First-principles data

Ru$_4$Nb$_4$CN$_3$ (Amm2)
functional: hybrid DFT (HSE06)
remark: doubtful: it includes the strain energy of another functional's geometry
energy relative to the I4mm ordering: -3.808 meV per atom

Sr3MnFeO7 (Cmmm)
functional: HSE12s
remark: doubtful: it includes the strain energy of another functional's geometry
energy relative to the I4mm ordering: -5.110 meV per atom

Co$_2$MgAsP (Fmm2), Fmm2 site ordering
functional: DFT (LDA)
remark: doubtful: it includes the strain energy of another functional's geometry
energy relative to the I4mm ordering: 6.773 meV per atom

Cu$_4$PdAg$_3$Hf$_4$ (Cmmm)
functional: rev-vdW-DF2
remark: doubtful: it includes the strain energy of another functional's geometry
energy relative to the I4mm ordering: -0.398 meV per atom

Nb3MoAl4 (P-1)
functional: hybrid DFT (HSE06)
remark: doubtful: it includes the strain energy of another functional's geometry
energy relative to the I4mm ordering: 1.992 meV per atom

Lu$_2$La$_2$SiGeO (Cmcm)
functional: BEEF-vdW
remark: doubtful: it includes the strain energy of another functional's geometry
energy relative to the I4mm ordering: 0.896 meV per atom

In$_3$Sc$_4$N$_7$ (I4/mmm), 38% unlike-species pairs, I4/mmm ordering
functional: PET-OMat-S+D3(BJ) (machine-learned potential)
energy relative to the I4mm ordering: -2.160 meV per atom

Li$_4$Rb$_3$KTe$_4$ (Amm2)
functional: hybrid DFT (HSE06)
energy relative to the I4mm ordering: -0.039 meV per atom